First-principles data

| Crystal | Symmetry | Case | Theory | Remark | Result |
|---|---|---|---|---|---|
| WTiSe$_4$ | - | two-dimensional crystal | GGA-PBEsol | doubtful | lattice parameter a 3.322 Å |
| NbSSe | Pm, no. 6 | - | r²SCAN+D3(BJ) | - | lattice parameter a 5.899 Å; b-axis lattice constant 3.399 Å; c lattice constant 6.544 Å; β (conventional cell) 107.9 deg |
| ordered In$_{0.75}$Ga$_{0.25}$N | P3m1, no. 156 | - | GGA-PBE | - | lattice parameter a 3.493 Å; c lattice constant 11.37 Å |
| Li$_7$Mg | P$\bar{6}$m2, no. 187 | Zn incorporated on the Mg sublattice, 1 of 6 replaced | GGA-PBEsol | - | lattice parameter a 6.049 Å; c lattice constant 4.970 Å; mean dopant–neighbour distance over the 12 closest atoms 2.915 Å; change in cell volume per atom -2.096 % |